formula, symmetry, system, functional, remark, D(E) averaged from about 0.2 eV below to about 0.2 eV above E_F [states/eV per atom]
CaPd₂Sn (1 0 0) surface, Pmmn, 11.4 Å film, r2SCAN, -, 0.435
NiAgCu₅ (1 0 0) surface, I4mm, 5.3 Å film, r2SCAN, -, 0.537
Sr₂Cu₃O₅ (1 0 0) surface, Cmmm, 5.8 Å film, HSE06, -, 0.188
NbRh8, I4/mmm, "(110) surface, 11.4 Å film", PBEsol, -, 1.361
La₂Pd₆P (0001) surface, R3̄m, 17.0 Å film, r2SCAN, -, 0.449
V2IrC, -, "(11-20) film, about 7 Å thick (on the ordered crystal's own axes), with Ru for the outermost Ir", vdW-DF3-opt2, -, 0.864
BaZn₂Sb₂, -, "(100)-cut slab, about 13 Å thick (on the ordered crystal's own axes), with Cu for the outermost Zn", SOGGA, doubtful, 0.275
CrB-type LaGa (1 0 0) surface, Cmcm, 8.9 Å film, rev-vdW-DF2, -, 1.000
GdPd₂In (1 1 0) surface, Fm3̄m, 4.8 Å film, PBEsol, doubtful, 1.059
Ti₄C₂O (0 0 1) surface, C2/m, 4.6 Å film, r2SCAN+D3(BJ), -, 0.549
Y₂IrNi (0 1 0) surface, Amm2, 3.9 Å film, PBEsol, -, 0.641
Ta₃NbN₄ (1 0 0) surface, Imm2, 5.9 Å film, r2SCAN, -, 0.575